DFT (PBEsol) run on TaCo6Ti5 (No. 65) finished: formation enthalpy = -0.36 eV atom⁻¹
rev-vdW-DF2 run on VTe3 (P21/m) finished: formation enthalpy = -0.19 eV atom⁻¹
hybrid DFT (HSE06) run on Ag2O (P42/mnm) (remark: doubtful: it includes the strain energy of another functional's geometry) finished: formation enthalpy = 0.07 eV atom⁻¹; vs experiment: Ag2O (Pn-3m): formation enthalpy = -30.56 kJ/mol (298 K)
DFT (LDA) run on SnAl2GeP4 (No. 42) (remark: doubtful: it includes the strain energy of another functional's geometry) finished: formation enthalpy = -0.17 eV atom⁻¹
RPA@r²SCAN run on MnBGe (No. 11) finished: formation enthalpy = -0.08 eV atom⁻¹
DFT (PBEsol) run on HfVW2N2 (No. 38) finished: formation enthalpy = -0.65 eV atom⁻¹
DFT (r2SCAN) run on Ti2RuRh5 (No. 139) finished: formation enthalpy = -0.59 eV atom⁻¹
r²SCAN+D3(BJ) run on K6H4ClF (No. 12) finished: formation enthalpy = -1.07 eV atom⁻¹